Relaxed structures from a DFT study of Sn on Au's site at the 1/2⟨110⟩ 60° dislocation in Au (Fm-3m)

They can include metastable forms and reference structures, such as a clean host or a free molecule. Learned potentials proposed many of the starting structures, and made any amorphous part.

The defect in the dipole's cell (Au629Sn), relaxed in PBEsol with the first 417 atoms held:
630
Lattice="43.9403 0 -0.7218 1.2405 28.2963 0.7132 0 0 8.6613" pbc="T T T"
Au 25.762 1.048 -0.359
Au 20.598 1.246 -0.286
Au 27.482 3.318 -0.309
Au 22.343 3.484 -0.265
Au 42.462 10.467 -0.264
Au 29.203 5.614 -0.243
Au 34.266 5.583 -0.192
Au 24.117 5.735 -0.234
Au 30.933 7.942 -0.177
Au 25.957 8.037 -0.189
Au 40.888 8.031 -0.162
Au 37.557 10.347 -0.157
Au 35.922 7.942 -0.146
Au 32.637 10.303 -0.128
Au 27.719 10.375 -0.126
Au 29.42 12.727 -0.066
Au 24.541 12.894 -0.036
Au 31.095 15.093 -0.016
Au 26.217 15.231 0.034
Au 21.354 15.452 0.074
Au 27.898 17.572 0.098
Au 23.052 17.79 0.144
Au 24.841 20.127 0.2
Au 19.93 20.302 0.224
Au 26.924 22.434 0.218
Au 28.719 24.678 0.228
Au 3.418 10.666 0.269
Au 21.758 22.606 0.272
Au 23.527 24.86 0.304
Au 25.272 27.098 0.326
Au 1.867 8.208 0.388
Au 20.11 27.293 0.397
Au 0.494 5.775 0.713
Au 4.097 3.591 0.917
Au 28.332 0.979 1.065
Au 23.183 1.144 1.118
Au 7.662 1.351 1.085
Au 30.035 3.273 1.136
Au 18.012 1.334 1.193
Au 12.848 1.4 1.218
Au 24.919 3.391 1.15
Au 19.751 3.582 1.217
Au 31.735 5.588 1.218
Au 26.666 5.664 1.198
Au 21.545 5.822 1.233
Au 5.761 5.899 1.224
Au 43.357 8.107 1.224
Au 40.011 10.398 1.245
Au 9.334 3.659 1.262
Au 14.542 3.7 1.284
Au 36.798 5.597 1.295
Au 16.305 5.97 1.303
Au 33.429 7.931 1.283
Au 28.44 7.978 1.257
Au 38.409 7.977 1.301
Au 23.492 8.119 1.263
Au 18.646 8.322 1.307
Au 30.175 10.324 1.317
Au 35.1 10.313 1.308
Au 25.274 10.454 1.323
Au 41.872 5.698 1.374
Au 11.007 5.981 1.366
Au 9.122 8.33 1.445
Au 13.89 8.419 1.369
Au 20.42 10.669 1.357
Au 15.572 10.831 1.417
Au 31.869 12.694 1.362
Au 26.977 12.796 1.392
Au 22.11 13.006 1.426
Au 10.721 10.801 1.496
Au 12.356 13.234 1.533
Au 17.24 13.196 1.471
Au 28.654 15.142 1.455
Au 23.786 15.341 1.499
Au 18.917 15.545 1.533
Au 5.866 10.718 1.619
Au 7.485 13.149 1.627
Au 9.132 15.587 1.625
Au 14.023 15.634 1.564
Au 25.477 17.678 1.568
Au 20.619 17.889 1.6
Au 10.79 18.008 1.618
Au 15.715 18.008 1.606
Au 27.253 20.022 1.619
Au 12.456 20.394 1.639
Au 9.081 22.722 1.625
Au 7.237 27.334 1.633
Au 4.296 8.295 1.67
Au 22.399 20.224 1.661
Au 17.445 20.357 1.665
Au 24.326 22.521 1.693
Au 14.144 22.739 1.703
Au 19.211 22.674 1.725
Au 26.117 24.762 1.71
Au 10.732 25.063 1.705
Au 27.858 27.006 1.732
Au 0.971 10.565 1.813
Au 20.953 24.951 1.775
Au 15.841 25.058 1.786
Au 22.688 27.201 1.808
Au 12.407 27.382 1.825
Au 17.54 27.356 1.858
Au 3.093 5.848 2.314
Au 5.052 1.319 2.366
Au 25.762 1.048 2.528
Au 20.598 1.246 2.601
Au 10.262 1.38 2.627
Au 27.482 3.318 2.578
Au 22.343 3.484 2.622
Au 6.723 3.623 2.591
Au 29.203 5.614 2.644
Au 42.462 10.467 2.623
Au 15.429 1.388 2.66
Au 11.938 3.695 2.737
Au 17.148 3.66 2.698
Au 34.266 5.583 2.695
Au 24.117 5.735 2.653
Au 18.942 5.908 2.709
Au 30.933 7.942 2.711
Au 35.922 7.942 2.741
Au 25.957 8.037 2.698
Au 40.888 8.031 2.725
Au 21.054 8.219 2.725
Au 37.557 10.347 2.73
Au 8.383 5.939 2.796
Au 13.651 5.997 2.784
Au 11.514 8.386 2.846
Au 16.263 8.397 2.781
Au 32.637 10.303 2.759
Au 27.719 10.375 2.761
Au 22.843 10.556 2.78
Au 17.998 10.77 2.828
Au 29.42 12.727 2.821
Au 13.146 10.839 2.897
Au 24.541 12.894 2.851
Au 19.678 13.114 2.891
Au 14.798 13.238 2.943
Au 31.095 15.093 2.871
Au 26.217 15.231 2.922
Au 6.713 8.3 2.967
Au 8.297 10.752 2.992
Au 9.92 13.196 3.019
Au 21.354 15.452 2.961
Au 11.576 15.624 3.033
Au 16.472 15.608 2.99
Au 27.898 17.572 2.985
Au 23.052 17.79 3.031
Au 18.173 17.963 3.049
Au 5.044 13.1 3.134
Au 6.69 15.538 3.118
Au 8.333 17.971 3.086
Au 13.252 18.023 3.052
Au 24.841 20.127 3.087
Au 19.93 20.302 3.111
Au 9.963 20.378 3.069
Au 14.952 20.387 3.098
Au 26.924 22.434 3.105
Au 11.613 22.74 3.112
Au 28.719 24.678 3.115
Au 8.168 25.039 3.072
Au 3.418 10.666 3.156
Au 21.758 22.606 3.159
Au 16.676 22.719 3.165
Au 23.527 24.86 3.191
Au 18.393 25.019 3.232
Au 13.289 25.069 3.204
Au 25.272 27.098 3.213
Au 9.827 27.364 3.191
Au 1.867 8.208 3.275
Au 20.11 27.293 3.284
Au 14.975 27.384 3.3
Au 0.494 5.775 3.6
Au 4.097 3.591 3.804
Au 28.332 0.979 3.952
Au 23.183 1.144 4.005
Au 7.662 1.351 3.972
Au 30.035 3.273 4.023
Au 24.919 3.391 4.037
Au 18.012 1.334 4.08
Au 12.848 1.4 4.105
Au 19.751 3.582 4.104
Au 9.334 3.659 4.149
Au 31.735 5.588 4.105
Au 26.666 5.664 4.085
Au 21.545 5.822 4.12
Au 5.761 5.899 4.111
Au 28.44 7.978 4.144
Au 43.357 8.107 4.111
Au 40.011 10.398 4.132
Au 14.542 3.7 4.171
Au 36.798 5.597 4.182
Au 16.305 5.97 4.191
Au 33.429 7.931 4.17
Au 38.409 7.977 4.188
Au 23.492 8.119 4.15
Au 18.646 8.322 4.194
Au 30.175 10.324 4.204
Au 35.1 10.313 4.195
Au 25.274 10.454 4.21
Au 20.42 10.669 4.245
Au 31.869 12.694 4.249
Au 41.872 5.698 4.261
Au 11.007 5.981 4.253
Au 9.122 8.33 4.332
Au 13.89 8.419 4.257
Au 15.572 10.831 4.304
Au 26.977 12.796 4.279
Au 22.11 13.006 4.313
Au 28.654 15.142 4.342
Au 10.721 10.801 4.383
Au 12.356 13.234 4.42
Au 17.24 13.196 4.358
Au 23.786 15.341 4.386
Au 18.917 15.545 4.42
Au 5.866 10.718 4.506
Au 7.485 13.149 4.514
Au 9.132 15.587 4.512
Au 14.023 15.634 4.451
Au 25.477 17.678 4.455
Au 20.619 17.889 4.487
Au 10.79 18.008 4.505
Au 15.715 18.008 4.493
Au 27.253 20.022 4.506
Au 22.399 20.224 4.548
Au 12.456 20.394 4.526
Au 9.081 22.722 4.512
Au 7.237 27.334 4.52
Au 4.296 8.295 4.557
Au 17.445 20.357 4.552
Au 24.326 22.521 4.58
Au 14.144 22.739 4.59
Au 19.211 22.674 4.612
Au 26.117 24.762 4.597
Au 10.732 25.063 4.592
Au 27.858 27.006 4.62
Au 0.971 10.565 4.7
Au 20.953 24.951 4.662
Au 15.841 25.058 4.673
Au 22.688 27.201 4.695
Au 12.407 27.382 4.712
Au 17.54 27.356 4.746
Au 3.093 5.848 5.201
Au 5.052 1.319 5.253
Au 25.762 1.048 5.415
Au 20.598 1.246 5.488
Au 10.262 1.38 5.514
Au 15.429 1.388 5.547
Au 27.482 3.318 5.465
Au 22.343 3.484 5.51
Au 6.723 3.623 5.478
Au 29.203 5.614 5.531
Au 24.117 5.735 5.54
Au 42.462 10.467 5.51
Au 11.938 3.695 5.624
Au 17.148 3.66 5.586
Au 34.266 5.583 5.582
Au 18.942 5.908 5.596
Au 30.933 7.942 5.598
Au 35.922 7.942 5.628
Au 25.957 8.037 5.586
Au 40.888 8.031 5.612
Au 21.054 8.219 5.612
Au 32.637 10.303 5.647
Au 37.557 10.347 5.617
Au 27.719 10.375 5.648
Au 8.383 5.94 5.683
Au 13.651 5.997 5.671
Au 11.514 8.386 5.733
Au 16.263 8.397 5.668
Au 22.843 10.556 5.667
Au 17.998 10.77 5.715
Au 29.42 12.727 5.709
Au 24.541 12.894 5.738
Au 13.145 10.839 5.784
Au 19.678 13.114 5.778
Au 14.798 13.238 5.83
Au 31.095 15.093 5.758
Au 26.217 15.231 5.809
Au 21.354 15.452 5.848
Au 6.713 8.3 5.855
Au 8.297 10.752 5.879
Au 9.92 13.196 5.906
Au 11.576 15.624 5.92
Au 16.472 15.608 5.877
Au 27.898 17.572 5.872
Au 23.052 17.79 5.918
Au 13.252 18.023 5.939
Au 18.173 17.963 5.936
Au 3.418 10.666 6.043
Au 5.044 13.1 6.021
Au 6.69 15.538 6.005
Au 8.333 17.971 5.973
Au 24.841 20.127 5.974
Au 19.93 20.302 5.998
Au 9.963 20.378 5.956
Au 14.952 20.387 5.985
Au 26.924 22.434 5.992
Au 21.758 22.606 6.046
Au 11.613 22.74 5.999
Au 28.719 24.678 6.002
Au 8.168 25.039 5.959
Au 16.676 22.719 6.052
Au 23.527 24.86 6.078
Au 18.393 25.019 6.119
Au 13.289 25.069 6.091
Au 25.272 27.098 6.1
Au 9.827 27.364 6.078
Au 1.867 8.208 6.162
Au 20.11 27.293 6.171
Au 14.975 27.384 6.187
Au 0.494 5.775 6.487
Au 4.097 3.591 6.692
Au 28.332 0.979 6.839
Au 23.183 1.144 6.893
Au 7.662 1.351 6.859
Au 30.035 3.273 6.91
Au 24.919 3.391 6.925
Au 18.012 1.334 6.968
Au 12.848 1.4 6.992
Au 19.751 3.582 6.991
Au 9.334 3.659 7.037
Au 31.735 5.588 6.992
Au 26.666 5.664 6.973
Au 21.545 5.822 7.007
Au 5.761 5.899 6.998
Au 28.44 7.978 7.031
Au 23.492 8.119 7.038
Au 43.357 8.107 6.999
Au 40.011 10.398 7.019
Au 14.542 3.7 7.058
Au 36.798 5.597 7.069
Au 41.872 5.698 7.149
Au 11.007 5.981 7.14
Au 16.305 5.97 7.078
Au 33.429 7.931 7.057
Au 38.409 7.977 7.075
Au 18.646 8.322 7.081
Au 13.89 8.419 7.144
Au 30.175 10.324 7.091
Au 35.1 10.313 7.083
Au 25.274 10.454 7.098
Au 20.42 10.669 7.131
Au 31.869 12.694 7.136
Au 9.122 8.33 7.219
Au 15.572 10.831 7.191
Au 26.977 12.796 7.167
Au 22.11 13.006 7.2
Au 17.24 13.196 7.245
Au 28.654 15.142 7.23
Au 10.721 10.801 7.27
Au 12.356 13.234 7.307
Au 23.786 15.341 7.274
Au 18.917 15.545 7.307
Au 14.023 15.634 7.338
Au 25.477 17.678 7.343
Au 4.296 8.295 7.444
Au 5.866 10.718 7.393
Au 7.485 13.149 7.402
Au 9.132 15.587 7.399
Au 20.619 17.889 7.374
Au 10.79 18.008 7.392
Au 15.715 18.008 7.38
Au 27.253 20.022 7.394
Au 22.399 20.224 7.435
Au 12.456 20.394 7.413
Au 17.445 20.357 7.439
Au 9.081 22.722 7.399
Au 7.237 27.334 7.407
Au 24.326 22.521 7.468
Au 14.144 22.739 7.477
Au 19.211 22.674 7.499
Au 26.117 24.762 7.485
Au 20.953 24.951 7.549
Au 10.732 25.063 7.479
Au 27.858 27.006 7.507
Au 0.971 10.565 7.586
Au 15.841 25.058 7.56
Au 22.688 27.201 7.582
Au 12.407 27.382 7.599
Au 17.54 27.356 7.633
Au 5.052 1.319 8.14
Au 3.093 5.848 8.088
Au 10.262 1.38 8.401
Au 15.429 1.388 8.434
Au 6.723 3.623 8.365
Au 11.938 3.695 8.511
Au 17.148 3.66 8.472
Au 18.942 5.908 8.483
Au 21.054 8.219 8.499
Au 8.383 5.939 8.569
Au 13.651 5.997 8.558
Au 11.514 8.386 8.62
Au 16.263 8.397 8.555
Au 22.843 10.556 8.554
Au 17.998 10.77 8.602
Au 6.713 8.3 8.741
Au 13.146 10.839 8.671
Au 19.678 13.114 8.665
Au 14.798 13.238 8.717
Au 8.297 10.752 8.766
Au 9.92 13.196 8.793
Au 11.576 15.624 8.807
Au 16.472 15.608 8.764
Au 13.252 18.023 8.826
Au 18.173 17.963 8.823
Au 9.963 20.378 8.843
Au 8.168 25.039 8.846
Au 5.044 13.1 8.908
Au 6.69 15.538 8.892
Au 8.333 17.971 8.86
Au 14.952 20.387 8.872
Au 11.613 22.74 8.886
Au 16.676 22.719 8.939
Au 18.393 25.019 9.006
Au 13.289 25.069 8.977
Au 9.827 27.364 8.965
Au 14.975 27.384 9.074
Au 30.898 0.948 -0.382
Au 36.046 0.964 -0.282
Au 32.587 3.26 -0.287
Au 44.095 12.922 -0.325
Au 39.203 12.776 -0.188
Au 40.849 15.208 -0.206
Au 42.475 17.635 -0.231
Au 37.713 3.275 -0.142
Au 39.331 5.635 -0.105
Au 34.317 12.694 -0.105
Au 35.974 15.116 -0.091
Au 37.597 17.561 -0.071
Au 41.217 1.042 -0.044
Au 42.839 3.411 -0.02
Au 32.747 17.48 0.027
Au 39.173 20.032 -0.044
Au 29.639 19.936 0.143
Au 34.384 19.922 0.073
Au 32.183 22.33 0.142
Au 37.403 22.375 0.114
Au 33.914 24.634 0.181
Au 39.119 24.706 0.29
Au 30.439 26.949 0.264
Au 35.602 26.95 0.276
Au 40.828 26.973 0.6
Au 44.416 24.82 0.748
Au 2.456 1.244 0.81
Au 42.872 22.45 0.768
Au 33.465 0.951 1.086
Au 35.147 3.264 1.212
Au 41.648 12.835 1.193
Au 43.297 15.28 1.163
Au 38.641 0.969 1.311
Au 36.762 12.73 1.304
Au 38.41 15.167 1.3
Au 40.026 17.598 1.301
Au 41.593 20.003 1.264
Au 40.271 3.328 1.37
Au 33.536 15.084 1.393
Au 35.173 17.506 1.426
Au 43.798 1.14 1.458
Au 30.321 17.501 1.509
Au 36.767 19.971 1.474
Au 2.073 27.181 1.485
Au 32.011 19.903 1.553
Au 7.48 20.336 1.628
Au 34.798 22.336 1.561
Au 29.544 22.361 1.622
Au 40.085 22.419 1.605
Au 4.028 22.615 1.569
Au 31.315 24.635 1.641
Au 36.504 24.666 1.638
Au 5.611 24.986 1.567
Au 4.245 15.475 1.735
Au 5.878 17.915 1.685
Au 2.537 20.203 1.711
Au 33.018 26.933 1.698
Au 2.598 13.027 1.763
Au 0.98 17.749 1.837
Au 38.19 26.984 1.814
Au 41.782 24.686 2.096
Au 43.408 27.062 2.147
Au 1.484 3.502 2.222
Au 30.897 0.948 2.505
Au 44.023 20.11 2.54
Au 36.042 0.969 2.609
Au 32.587 3.26 2.601
Au 44.095 12.92 2.562
Au 37.714 3.274 2.745
Au 39.203 12.778 2.699
Au 40.85 15.209 2.678
Au 42.477 17.638 2.655
Au 41.213 1.038 2.842
Au 39.331 5.635 2.782
Au 34.317 12.695 2.782
Au 35.974 15.116 2.796
Au 37.598 17.56 2.816
Au 39.172 20.024 2.839
Au 42.837 3.409 2.867
Au 32.747 17.479 2.913
Au 29.638 19.937 3.031
Au 34.383 19.92 2.96
Au 32.172 22.33 3.031
Au 37.43 22.376 2.984
Au 1.487 22.537 2.988
Au 6.559 22.677 3.035
Au 3.047 24.909 2.962
Au 4.654 27.271 2.99
Au 5.004 20.278 3.095
Au 33.909 24.634 3.068
Au 3.428 17.843 3.193
Au 39.104 24.708 3.16
Au 30.438 26.949 3.151
Au 35.596 26.953 3.164
Au 1.8 15.389 3.251
Au 40.818 26.969 3.488
Au 42.839 22.45 3.637
Au 44.4 24.811 3.632
Au 2.453 1.243 3.696
Au 33.465 0.949 3.974
Au 43.298 15.277 4.048
Au 35.146 3.263 4.102
Au 41.648 12.835 4.081
Au 41.587 20.012 4.143
Au 38.64 0.966 4.2
Au 36.761 12.729 4.191
Au 38.409 15.164 4.187
Au 40.028 17.589 4.185
Au 43.797 1.141 4.345
Au 40.27 3.327 4.256
Au 33.537 15.084 4.28
Au 35.172 17.507 4.313
Au 30.321 17.501 4.396
Au 32.012 19.902 4.441
Au 36.766 19.975 4.356
Au 34.802 22.336 4.438
Au 2.064 27.176 4.371
Au 7.48 20.337 4.515
Au 29.543 22.362 4.511
Au 40.06 22.418 4.454
Au 4.033 22.615 4.452
Au 31.315 24.635 4.529
Au 36.497 24.666 4.518
Au 5.611 24.987 4.454
Au 2.598 13.027 4.65
Au 4.245 15.475 4.623
Au 5.878 17.915 4.573
Au 2.537 20.202 4.596
Au 33.017 26.933 4.586
Au 0.98 17.749 4.722
Au 38.19 26.977 4.698
Au 41.788 24.69 4.975
Au 43.408 27.066 5.033
Au 1.484 3.503 5.108
Au 30.897 0.948 5.393
Au 44.027 20.105 5.42
Au 36.046 0.96 5.496
Au 32.586 3.26 5.488
Au 44.095 12.921 5.45
Au 42.477 17.632 5.535
Au 37.713 3.274 5.632
Au 39.203 12.776 5.586
Au 40.849 15.208 5.567
Au 41.212 1.039 5.729
Au 39.331 5.635 5.669
Au 34.316 12.694 5.669
Au 35.972 15.114 5.683
Au 37.593 17.554 5.703
Au 39.174 20 5.711
Au 42.836 3.41 5.754
Au 32.748 17.48 5.8
Au 34.385 19.922 5.848
Au 3.051 24.912 5.847
Au 29.639 19.936 5.918
Au 32.182 22.33 5.917
Au 37.412 22.371 5.863
Au 1.498 22.538 5.864
Au 6.555 22.677 5.923
Au 4.657 27.272 5.876
Au 5.004 20.278 5.983
Au 33.912 24.634 5.955
Au 39.106 24.683 6.04
Au 30.439 26.949 6.039
Au 1.799 15.389 6.137
Au 3.426 17.844 6.081
Au 35.6 26.948 6.054
Au 40.82 26.962 6.375
Au 42.89 22.452 6.521
Au 44.424 24.823 6.515
Au 2.458 1.246 6.582
Au 33.465 0.95 6.86
Au 43.296 15.281 6.936
Au 35.147 3.263 6.987
Au 41.648 12.834 6.968
Au 41.605 19.986 7.022
Au 38.643 0.969 7.085
Au 40.271 3.328 7.143
Au 36.761 12.73 7.078
Au 38.409 15.163 7.075
Au 40.025 17.588 7.076
Au 43.808 1.151 7.232
Au 33.536 15.085 7.168
Au 35.172 17.509 7.201
Au 36.772 19.977 7.244
Au 30.322 17.502 7.283
Au 32.012 19.903 7.327
Au 34.806 22.337 7.329
Au 4.027 22.616 7.341
Au 5.612 24.986 7.341
Au 2.076 27.184 7.256
Au 7.48 20.337 7.402
Au 29.548 22.362 7.397
Sn 40.133 22.421 7.377
Au 31.317 24.635 7.416
Au 36.509 24.66 7.41
Au 2.599 13.027 7.537
Au 4.245 15.476 7.509
Au 5.878 17.915 7.46
Au 2.536 20.203 7.484
Au 33.019 26.932 7.473
Au 0.978 17.749 7.611
Au 38.2 26.969 7.585
Au 41.837 24.712 7.877
Au 43.433 27.085 7.919
Au 1.487 3.506 7.996
Au 44.027 20.107 8.316
Au 3.053 24.913 8.736
Au 1.494 22.539 8.761
Au 6.555 22.677 8.81
Au 4.658 27.273 8.764
Au 5.004 20.279 8.87
Au 1.799 15.389 9.025
Au 3.426 17.845 8.967
